Formula  Symmetry  Case  Method  Remark  Electron effective mass [m_e]  experimental value
La2CI2  P-3m1  -  BEEF-vdW  -  0.66  -
strontium trisulfide (SrS3)  Aea2  +1.2% isotropic strain within the (001) plane  LDA  -  0.63  -
carbon dioxide-III  Cmce  -  r²SCAN+rVV10  -  0.71  -
Ac2O3  P-3m1  -2% biaxial strain in the (0001) plane  OFR2  -  0.32  -
powellite (calcium molybdate)  -  sheared by +4.5% between the [110] and [001] axes  WC  -  2.82  -
C9H4Cl3IO  P-1  at 3 GPa  N12  -  2.08  -
LaYO3  Imma  -2% biaxial strain in the (100) plane  PBEsol  -  0.90  -
C14H24Pb2  C2/m  -  rVV10  -  1.00  -
Zr3Pt2NiGe3  P3m1  -1% isotropic strain within the (11-20) plane  r²SCAN  doubtful  1.20  -
K2BaCd2Te4  C2/m  -  r²SCAN  -  0.27  -
C6H14N4O6  P2_1/c  -  rVV10  doubtful  8.12  -
potassium tetrachloroaurate (KAuCl4)  P2_1/c  -  LDA  -  0.64  -
Tl4MnHfF12  R-3m  at p = 6 GPa  LAK  -  3.57  -
ZnGa2SnN4  Pm  -  LAK  -  0.13  -
RbNiO6I  P312  -  PBEsol  doubtful: two programs disagree under PBEsol  2.88  -
CsRbSn2O3  R-3m  -  PBEsol  -  0.28  -
lead zirconate (PbZrO3)  Amm2  sheared by +1.5% between the [100] and [010] axes  PBEsol  -  0.34  -
Mg3LuSc2N3O3  C2/m  -  AM05  -  0.19  -
C6H6N2O2Te  P-1  +1% biaxial strain in the (001) plane  r²SCAN+D3(BJ)  -  2.05  -
hexagonal β-CuCNS  -  -1.5% uniaxial deformation along [11-20]  PBEsol  -  0.77  -
Sr2HfTiO6  I4/m  -  HSE06  -  0.70  -
TlPbIBr2  Cmc2_1  -  r²SCAN  -  0.43  -
C7H5P  Pc  -  r²SCAN+D3(BJ)  -  2.16  -
W2Mo2SeTe7  P3m1  +1% uniaxial strain along [1-100]  rev-vdW-DF2  -  0.79  -
IrAuS4  P2/m  +2.25% isotropic strain within the (001) plane  TASK  -  0.54  -
Cs2Rb2KCuAs2  R-3m  at the lattice parameters of Cs2Rb2KCuSb2  r²SCAN  -  0.20  -
NOIF4  I4cm  at p = 1 GPa  r²SCAN+D3(BJ)  -  2.55  -
K2Ti4O9  C2/m  -  HSE06  doubtful  2.39  -
36H-silicon carbide  -  sheared by +6.75% between the [0001] and [11-20] axes  GFN1-xTB (tight binding)  -  0.76  unstrained SiC (α, wurtzite, P63mc): electron mass 0.6 m_e
ordered Mg0.5Cd0.5Se  Amm2  -  r²SCAN  -  0.19  -
WSSe  Pm  +1.5% uniaxial deformation along [001]  rev-vdW-DF2  doubtful  0.51  -
Sc2TiO5  Cmcm  -  r²SCAN  -  3.48  -